First-principles data

| compound | symmetry | theory | remark | fractional change in magnetic moment per fractional change in volume | bulk modulus of elasticity [GPa] | experimental value |
|---|---|---|---|---|---|---|
| Sc3Zr4Ti | Pmm2 | DFT (r2SCAN) | - | 10.4 | 78.7 | - |
| YMnNi4 | F-43m | DFT (r2SCAN) | - | 0.36 | 147 | - |
| HfFeCoB2 | I-4m2 | DFT (r2SCAN) | - | 2.77 | 218 | - |
| Ta2Ru3In | P4/mmm | DFT (r2SCAN) | - | 3.61 | 224 | - |
| LaCoRhSn2 | P4/nmm | DFT (r2SCAN) | - | 2.41 | 95.6 | - |
| Zr3Co8Ir | R3m | DFT (r2SCAN) | - | 1.02 | 181 | - |
| VCrRu | Amm2 | DFT (r2SCAN) | - | 3.32 | 188 | - |
| LaVNiP2 | I-4m2 | DFT (r2SCAN) | - | 0.72 | 105 | - |
| YFe2B2 | P-1 | DFT (r2SCAN) | - | 1.46 | 116 | - |
| Y3CuZn | Cmcm | DFT (r2SCAN) | - | -0.40 | 59.3 | - |
| Ba8Ag2As | Cm | DFT (r2SCAN) | - | 0.47 | 9.5 | - |
| LaMnPN | P4/nmm | DFT (r2SCAN) | - | 0.67 | 160 | - |
| Y-123 (Ba2YCu3O7) | - | DFT (r2SCAN) | - | 0.66 | 121 | bulk modulus 125 GPa (adiabatic; optimal oxygen content, O7-δ) |
| Hf5Fe4In | P4/mmm | DFT (r2SCAN) | - | 2.63 | 132 | - |
| 6H-Ba3FeRu2O9 | - | r2SCAN+U | - | 0.32 | 131 | - |
| MnFeRh4Ga2 | P4/mmm | DFT (r2SCAN) | - | 0.25 | 210 | - |
| ZrFeAl4 | Pmma | DFT (r2SCAN) | - | 6.64 | 112 | - |
| TaNi9As2 | P4/mmm | DFT (r2SCAN) | - | 1.85 | 205 | - |
| NbFeB | P-62m | DFT (r2SCAN) | - | 3.28 | 236 | - |
| Na3MnAs2 | Ibam | DFT (r2SCAN) | - | 0.11 | 18.8 | - |
| FeNiIrZn | I-4m2 | DFT (r2SCAN) | - | 0.62 | 206 | - |
| MoCoP | P-62m | DFT (r2SCAN) | - | 10.3 | 267 | - |
| BiZrIrO6 | P-31c | DFT (r2SCAN) | - | 0.11 | 134 | - |
| TiMo3Mn2B4 | Amm2 | DFT (r2SCAN) | - | 1.84 | 248 | - |
| α-Sm | R-3m | DFT (r2SCAN) | 4f moments left out | 2.23 | 33.4 | bulk modulus 37.8 GPa (trigonal) |
| Sm2Cr2C3 | C2/m | DFT (r2SCAN) | 4f moments left out | 5.44 | 144 | - |
| NbMnNi6 | P4/mmm | DFT (r2SCAN) | - | 0.98 | 203 | - |
| Hf3CoRh2 | P4/mmm | DFT (r2SCAN) | - | 1.13 | 176 | - |
| CrPd3Au4 | Immm | DFT (r2SCAN) | - | 0.44 | 159 | - |
| Sc3NbCo8 | R3m | DFT (r2SCAN) | - | 1.71 | 152 | - |
| Ti3Ga2Sn | Cmmm | DFT (r2SCAN) | - | 11.6 | 111 | - |
| Sc4MnRh5 | P4/mmm | DFT (r2SCAN) | - | 0.30 | 153 | - |